DFT results

Crystal & Symmetry & System & Method & Remark & Result \\
\hline
Ga2Si2O7 & C2/m & Pb substituting for Ga, 1 in 8 & DFT-r2SCAN & - & net μ$_{spin}$ per cell 1 μB; highest spin magnetic moment among all atomic sites 0.209 μB \\
Cs$_{2}$LiPO$_{4}$ & Cmc2$_{1}$ & neutral vacancy on the Cs sublattice (V$_{\mathrm{Cs}}$) (7-fold site), simulation box of 32 atoms & DFT-PBEsol & - & net μ$_{spin}$ per cell 1 μB; highest spin magnetic moment among all atomic sites 0.076 μB \\
Cs$_{2}$VF$_{6}$ & Fm$\bar{3}$m & Cr atom occupying a vanadium lattice site (Cr$_{\mathrm{V}}$), on 1 of 4 sublattice sites & DFT-PBEsol & - & net μ$_{spin}$ per cell 5 μB; highest spin magnetic moment among all atomic sites 2.153 μB \\
Cs2LiCoC6N6 & Fm-3m & neutral Cs vacancy, 32-atom cell & DFT-HSE06 & - & net μ$_{spin}$ per cell 1 μB \\
YInZnS$_{3}$ & Cmcm & neutral Zn-on-In antisite defect (Zn$_{\mathrm{In}}$), simulation box of 36 atoms & DFT-PBEsol & - & net μ$_{spin}$ per cell 1 μB; highest spin magnetic moment among all atomic sites 0.382 μB \\
Na$_{3}$Mn$_{2}$SbO$_{6}$ & C2/m & neutral vacancy on the Mn sublattice (V$_{\mathrm{Mn}}$), simulation box of 48 atoms & r2SCAN+rVV10 & - & net μ$_{spin}$ per cell 3 μB; highest spin magnetic moment among all atomic sites 4.370 μB \\
alpha-quartz SiO$_{2}$ & P3$_{2}$21 & Au atom occupying a Si lattice site (Au$_{\mathrm{Si}}$), 16.7% Au doping & DFT (LDA) & - & net μ$_{spin}$ per cell 1 μB; highest spin magnetic moment among all atomic sites 0.192 μB \\
Cd$_{3}$HgZn$_{2}$Se$_{6}$ & Cm & neutral vacancy on the Cd sublattice (V$_{\mathrm{Cd}}$) (site 2 of 3), simulation box of 36 atoms & mBEEF & doubtful: the moment doesn't fit the electron count, so bands are partly filled on this k-mesh & net μ$_{spin}$ per cell 0.993 μB; highest spin magnetic moment among all atomic sites 0.168 μB \\
CaMgGe & P4/nmm & P atom occupying a Ge lattice site (P$_{\mathrm{Ge}}$), on 1 of 8 sublattice sites & DFT-r2SCAN & doubtful & net μ$_{spin}$ per cell 0.905 μB \\
M-fergusonite LuNbO$_{4}$ & - & Ca atom occupying a Lu lattice site (Ca$_{\mathrm{Lu}}$), on 1 of 4 sublattice sites & MGGAC & - & net μ$_{spin}$ per cell 0.988 μB; highest spin magnetic moment among all atomic sites 0.066 μB \\
SrTiVO$_{5}$ & C2/c & Ba atom occupying a Sr lattice site (Ba$_{\mathrm{Sr}}$), on 1 of 4 sublattice sites & DFT-r2SCAN & - & net μ$_{spin}$ per cell 4 μB \\
Li$_{2}$AlBS$_{4}$ & I$\bar{4}$ & Ge atom occupying a B lattice site (Ge$_{\mathrm{B}}$), on 1 of 8 sublattice sites & DFT-r2SCAN & - & net μ$_{spin}$ per cell 1 μB; highest spin magnetic moment among all atomic sites 0.206 μB \\
Ca$_{2}$MnBr$_{6}$ & - & neutral vacancy on the Br sublattice (V$_{\mathrm{Br}}$) (next to 3 Ca) in a sheet, simulation box of 27 atoms & DFT (LDA) & - & net μ$_{spin}$ per cell 14 μB; highest spin magnetic moment among all atomic sites 4.095 μB \\
rock-salt PbSe & Fm$\bar{3}$m & Pt atom occupying a Pb lattice site (Pt$_{\mathrm{Pb}}$), 3.7% Pt doping & rVV10 & - & net μ$_{spin}$ per cell 2 μB; highest spin magnetic moment among all atomic sites 0.718 μB \\
MgH$_{6}$Cu$_{3}$O$_{6}$Cl$_{2}$ & P$\bar{3}$m1 & neutral interstitial Li (Li$_{\mathrm{i}}$), simulation box of 36 atoms & N12 & - & net μ$_{spin}$ per cell 4.997 μB; highest spin magnetic moment among all atomic sites 0.558 μB \\
Hf3S4Se2 & - & V substituting for Hf in a sheet, 1 in 12 & DFT-r2SCAN & - & net μ$_{spin}$ per cell 1 μB; highest spin magnetic moment among all atomic sites 1.088 μB \\
Al$_{4}$CO$_{4}$ & Cmc2$_{1}$ & Mn atom occupying an Al lattice site (Mn$_{\mathrm{Al}}$) (site 3 of 3), on 1 of 24 sublattice sites & DFT-PBEsol & - & net μ$_{spin}$ per cell 4 μB; highest spin magnetic moment among all atomic sites 3.251 μB \\
ordered In$_{0.375}$Ga$_{0.625}$P$_{0.875}$Sb$_{0.125}$ & Pm & Ti atom occupying an In lattice site (Ti$_{\mathrm{In}}$) (site 2 of 3), on 1 of 6 sublattice sites & DFT-r2SCAN & - & net μ$_{spin}$ per cell 0.997 μB; highest spin magnetic moment among all atomic sites 0.791 μB \\
Sr$_{4}$FeSbO$_{8}$ & Cmmm & neutral vacancy on the O sublattice (V$_{\mathrm{O}}$) (next to 1 Fe), simulation box of 28 atoms & DFT-r2SCAN & not the ground state & net μ$_{spin}$ per cell 8 μB; highest spin magnetic moment among all atomic sites 3.672 μB \\
Sr$_{2}$AgO$_{2}$Br & R$\bar{3}$m & Cd atom occupying an Ag lattice site (Cd$_{\mathrm{Ag}}$), on 1 of 4 sublattice sites & DFT (LDA) & doubtful: the moment doesn't fit the electron count, so bands are partly filled on this k-mesh & net μ$_{spin}$ per cell 0.836 μB; highest spin magnetic moment among all atomic sites 0.120 μB \\
Mg$_{2}$SiO$_{4}$ & P$\bar{3}$m1 & Bi atom occupying a Si lattice site (Bi$_{\mathrm{Si}}$), on 1 of 6 sublattice sites & rSCAN & - & net μ$_{spin}$ per cell 1 μB; highest spin magnetic moment among all atomic sites 0.269 μB \\
K$_{2}$PbCr$_{2}$O$_{8}$ & R$\bar{3}$m & neutral Pb-on-Cr antisite defect (Pb$_{\mathrm{Cr}}$), simulation box of 26 atoms & DFT-r2SCAN & - & net μ$_{spin}$ per cell 2 μB; highest spin magnetic moment among all atomic sites 0.454 μB \\
MoBr4 & C2/m & Cl substituting for Br (site 1 of 3), 1 in 24 & rVV10 & - & net μ$_{spin}$ per cell 6 μB; highest spin magnetic moment among all atomic sites 0.766 μB \\
Ba$_{2}$CaCr$_{2}$O$_{6}$ & I4/mmm & neutral vacancy on the O sublattice (V$_{\mathrm{O}}$) (next to 1 Cr), simulation box of 44 atoms & DFT-r2SCAN & doubtful: the moment doesn't fit the electron count, so bands are partly filled on this k-mesh & net μ$_{spin}$ per cell 24.22 μB; highest spin magnetic moment among all atomic sites 2.837 μB \\
monoclinic AlNbO$_{4}$ & C2/m & Ni atom occupying an Al lattice site (Ni$_{\mathrm{Al}}$), on 1 of 6 sublattice sites & DFT-r2SCAN & - & net μ$_{spin}$ per cell 1 μB; highest spin magnetic moment among all atomic sites 0.886 μB \\
CrS$_{2}$ & R3m & neutral vacancy on the Cr sublattice (V$_{\mathrm{Cr}}$), simulation box of 48 atoms & TM & doubtful & net μ$_{spin}$ per cell 4.001 μB; highest spin magnetic moment among all atomic sites 1.014 μB \\
Ba$_2$LaO$_6$Ru & R-3, #148 & neutral O-site vacancy (VO), 30-atom simulation cell & DFT-r2SCAN & not the ground state & net μ$_{spin}$ per cell 7 μB; highest spin magnetic moment among all atomic sites 1.638 μB \\
Cd$_{7}$S$_{2}$Se$_{3}$Te$_{2}$ & Cm & As atom occupying a Te lattice site (As$_{\mathrm{Te}}$) (site 2 of 2), on 1 of 6 sublattice sites & DFT-r2SCAN & doubtful & net μ$_{spin}$ per cell 0.179 μB; highest spin magnetic moment among all atomic sites 0.027 μB \\
KTaN$_{2}$ & I$\bar{4}$2d & neutral vacancy on the Ta sublattice (V$_{\mathrm{Ta}}$), simulation box of 32 atoms & r2SCAN+D3(BJ)-ATM & - & net μ$_{spin}$ per cell 5 μB; highest spin magnetic moment among all atomic sites 0.775 μB \\
NpOSe & P4/nmm & Cl atom occupying a Se lattice site (Cl$_{\mathrm{Se}}$), on 1 of 8 sublattice sites & DFT-HSE06 & - & net μ$_{spin}$ per cell 25 μB; highest spin magnetic moment among all atomic sites 2.977 μB \\
NaIn$_{2}$GaF$_{6}$ & Fm$\bar{3}$m & Pb atom occupying a Ga lattice site (Pb$_{\mathrm{Ga}}$), on 1 of 4 sublattice sites & DFT (LDA) & - & net μ$_{spin}$ per cell 1 μB; highest spin magnetic moment among all atomic sites 0.241 μB \\
LaFBrI & R3m & S substituting for I, 1 in 7 & r2SCAN+D4 & - & net μ$_{spin}$ per cell 1 μB; highest spin magnetic moment among all atomic sites 0.711 μB \\